Computed values

Task: estimate the PBE0-D3(BJ) result for the gas-phase reaction [Sc(OEt)3]2 → 2 Sc(OEt)3 (remark: not checked against measurements).
Answer: dissociation enthalpy at 298 K 264.6 kJ/mol and entropy of reaction at 298 K and 1 bar 262 J/(mol K)

Task: estimate the r2SCAN+rVV10//rev-vdW-DF2 result for C₆H₆ adlayer on the Ru(101̄1) surface (1.59 nm² cell) (remark: not checked against measurements).
Answer: mean adsorption energy (per adsorbate, negative for favorable adsorption) at a surface density of 0.6 nm⁻² -3.11 eV, mean adsorption energy (per adsorbate, negative for favorable adsorption) at a surface density of 1.3 nm⁻² -3.04 eV, mean adsorption energy (per adsorbate, negative for favorable adsorption) at a surface density of 1.9 nm⁻² -2.85 eV and mean adsorption energy (per adsorbate, negative for favorable adsorption) at a surface density of 2.5 nm⁻² -2.73 eV

Q: What does rev-vdW-DF2 give for H atom transfer from adsorbed CH₃CH₂CH₂CH₂ to the Si-terminated (112) surface of tetragonal WSi₂, leaving CH₃CH₂CH₂CH* (remark: not checked against measurements)?
A: The reaction energy at infinite separation of the adsorbed species is 0.41 eV.

Q: What does r2SCAN give for an In atom (bonded to 6 O; 3.22 Å from the defect) at interstitial H (charge -1; as H on metal; nearest metals Zn at 1.7 Å, In at 2.0 Å, Zn at 2.7 Å, In at 2.8 Å and In at 3.2 Å) in amorphous In-Zn oxide (In:Zn = 2:1) (remark: such values missed their lab check, which had only other elements; a learned potential made the glass; usually not the lowest form at this charge)?
A: The C_Q (e²qQ/h) of ¹¹⁵In is -215 MHz and the asymmetry parameter of the nuclear quadrupole interaction is 0.25.

Task: estimate the rev-vdW-DF2//r2SCAN+rVV10 result for the etch step *TiCl2 + *Cl → TiCl3(g) (the Ti is an adatom, and takes Cl from the terrace) on Ti(0001) with 5.1 Cl/nm² on the terrace (1.19 nm² cell) (remark: not checked against measurements; its electronic state is in doubt; r2SCAN+rVV10's magnetism here may be an artefact; the open-shell product is less sure).
Answer: ΔE to the separated products 5.01 eV

Task: estimate the HSE06 result for the F–H complex (F_O–Hᵢ) in monoclinic hafnium oxide (P2₁/c) (charge -1, spin 1/2, on the O site with 3 Hf at a mean 2.08 Å, about C1 symmetry) (remark: this charge is never the stable one).
Answer: net unpaired spin on all fluorine atoms combined 0.01 electrons, net unpaired spin on all hydrogen atoms combined 0.00 electrons, net unpaired spin on all hafnium atoms combined 0.63 electrons and net unpaired spin on all oxygen atoms combined 0.36 electrons

Q: What does transition-state theory on HSE06-D3(BJ)//r2SCAN+rVV10 give for the ligand transfer F* + Hhfac → hfac* + HF, which hands hfac to a top Al atom (originally bonded to 6 F) on six-coordinate site of α-AlF₃(011̄2) (1.92 nm² cell) (remark: r2SCAN+rVV10 missed its lab check on barriers)?
A: The base-10 logarithm of the forward rate constant in s⁻¹ at 150 °C, with the adsorbed state as the initial state is -4.9, the base-10 logarithm of the forward rate constant in s⁻¹ at 250 °C, with the adsorbed state as the initial state is -1.4 and the base-10 logarithm of the forward rate constant in s⁻¹ at 350 °C, with the adsorbed state as the initial state is 1.0.

Q: What does rev-vdW-DF2 give for the band of the symmetric Si-Cl stretch of Cl bonded to Si (mixed with the skeletal bend at SiH bonded to two Cl and O; one mode per cell) at the reacting site before the step O-SiHCl2* + H2O → O-SiHCl(OH)* + HCl (earlier: SiHCl3 binds at O-H and loses Cl as HCl) on amorphous SiO₂ surface model (OH coverage = 4.1 nm⁻²) (1.5 nm² cell) (remark: one small patch, and a learned potential made the glass)?
A: The average length of the bonds undergoing the stretching vibration is 2.068 Å.

Task: estimate the LC-ωPBE-D3(BJ)/SMD//B3LYP-D4 result for the aqueous cleavage of the Si-N bond of Si(OH)3-N(SiH3)2 (a cluster model of silicon nitride) by HO2⁻ (keeping its O-O bond) (3 further explicit waters, etchant at 1 mol/L, associative path) (remark: this method missed its lab check; ωB97M-V's Si-N barriers are far below those from measured etch rates).
Answer: Gibbs free energy barrier at 25 °C (largest rise from the reactants or any preceding minimum) 72.4 kJ/mol and decadic logarithm of the Eyring–Polanyi rate per bond in s⁻¹ at 25 °C with etchant at 1 mol dm⁻³ 0.1

Task: estimate the B2GP-PLYP-D3(BJ)//ωB97X-D3(BJ) result for dissociative electron attachment to gas-phase C₂F₅COF forming CF₃⁻ and CF₂CFO (parent molecule: pentafluoropropionyl fluoride) (remark: not checked against measurements).
Answer: minimum energy thermochemically required for the reaction at 0 K 1.85 eV

Q: What does HSE06 on r2SCAN geometries give for the extrinsic stacking fault on (111) in CdS (F-43m) (repeated every 54 Å) (remark: a shift away from the gap comes only from the repetition)?
A: The calculated decrease in band gap is -0.001 eV, the valence-band offset relative to the perfect crystal (positive when the edge is higher) is 0.007 eV and the conduction band offset relative to the perfect crystal (positive upward) is 0.008 eV.

Q: What does ωB97X-D3(BJ) give for the transition state of the gas-phase ligand exchange Rh(hfac)(CO)2 + AlH3 → RhH(CO)2 + AlH2(hfac) (singlet path, step 2 of 2; hfac: hexafluoroacetylacetonate)?
A: The length of the Rh–O bond that is cleaved in the reaction is 2.09 Å, the Mayer bond order (MBO) of the Rh–O bond cleaved during the reaction is 0.17, the length of the Al–H bond that is cleaved in the reaction is 1.82 Å, the Mayer bond order (MBO) of the Al–H bond cleaved during the reaction is 0.35, the rhodium–hydrogen distance for the bond that the reaction forms is 1.66 Å and the Mayer bond order of the Rh–H bond formed in the reaction is 0.56.